r2SCAN meta-GGA gives CdMgSSe in R3m (-1.5% biaxial strain in the (0001) plane) a calculated band gap of 1.69 eV.
r2SCAN meta-GGA gives Zr2InAl in P4/mmm a formation energy of -0.48 eV per atom.
DFT (PBEsol) predicts that IrMoSr in #129 has a resistivity at 300 K of 29.7 μΩ cm.
DFT-LDA predicts that ZnNiPtHf in #216 ((111)-plane biaxial strain: +2%) has a density of states within about 0.2 eV of the Fermi level of 0.567 states/eV per atom, a mean Fermi velocity of 5.003 10⁵ m/s, an energy relative to the unstrained cell of 9.868 meV/atom and a mean in-plane stress, positive in tension of 5.487 GPa.
PET-MAD-S 1.6 (machine-learned potential) predicts that PdBaSb$_{2}$ in #63 has a lowest optical phonon at the zone centre (negative if imaginary) of 42.22 cm⁻¹.
DFT-LDA predicts that Zr$_{3}$Lu in #187 has a density of states within about 0.2 eV of the Fermi level of 1.014 states/eV per atom and a mean Fermi velocity of 2.683 10⁵ m/s.
optB88-vdW gives CuZn2Ge in Pmm2 a volume of 15.6 Å³ per atom.
optB88-vdW predicts that Y2ZnSb4 in P-4m2 has a density of states within about 0.2 eV of the Fermi level of 0.347 states/eV per atom.
HSEsol gives Ir4PdAuZn6 in I4/mmm (+2% uniaxial strain along [001]) a calculated band gap of 0.00 eV.
r2SCAN+D3(BJ)-ATM predicts that VZnCaO$_{4}$ in #74 has a largest spin moment on one atom of 0.786 μB.
r2SCAN meta-GGA gives CuAg$_{2}$Fe in #123 a net magnetic moment of 0.76 μB per atom.
r2SCAN meta-GGA gives AlPt in #12 a density of states within about 0.2 eV of the Fermi level of 0.177 states/eV per atom, a mean Fermi velocity of 8.069 10⁵ m/s, a Drude plasma energy (mean over directions) of 4.972 eV, a resistivity times mean free path, ρλ (mean over directions) of 18.96 10⁻¹⁶ Ω m² and an energy relative to the P213 structure of 75.37 meV/atom.